DFT results

We ran r2SCAN on an O atom (bonded to 3 In and 1 Ga; 3.20 Å from the defect) at an O vacancy holding one H (charge +1; as H on metal; the missing O was bonded to 2 In and 1 Ga; nearest metals In at 1.9 Å, Ga at 2.0 Å, In at 2.5 Å, In at 3.4 Å and In at 3.4 Å) in amorphous In-Ga mixed oxide with a molar In-to-Ga ratio of 2:1 (remark: such values missed their lab check; a learned potential made the glass) and found that its ¹⁷O QCC (C_Q) is 4.41 MHz and its electric-field-gradient (EFG) asymmetry η is 0.63.

When 4H-SiC(000-1), with one H on each top C atom, after adsorbing 6.1 H per nm² (0.98 nm² cell) is calculated with r2SCAN+rVV10 (remark: a rebuilt layer, which a real surface needn't reach; on the hexagonally stacked one of this polytype's two terraces; this method missed its lab check on level shifts), the VBM of the upper half of the slab vs. vacuum is -4.51 eV and the CBM of the slab's upper half vs. vacuum is -1.59 eV.

When a Ga atom (neighbours O at 1.80, 1.84, 1.86 and 1.86 Å; nearest metal Ga at 2.96 Å) in amorphous multicomponent oxide with In, Ga and Zn cations in a mole ratio of 2:3:1 (pristine structure from quench run 7) is calculated with r2SCAN (remark: not checked against measurements; a learned potential made the glass), the Ga 1s XPS binding energy shift (initial-state approximation) referenced to the mean of all Ga sites in the defect-free film is -0.28 eV.

We ran r2SCAN on dissolved Os in WSi2 [I4/mmm] (rich limits set by the pure elements or spontaneous vacancies, ignoring other compounds) (remark: this method missed its lab check; may not be converged with the cell's size; this route is in doubt) and found that its Q (V_W mechanism, equilibrium, W-rich, from the most stable site) is 10.01 eV and its equilibrium activation energy for diffusion by the W vacancy mechanism, relative to its most stable site (Si-rich limit) is 9.07 eV.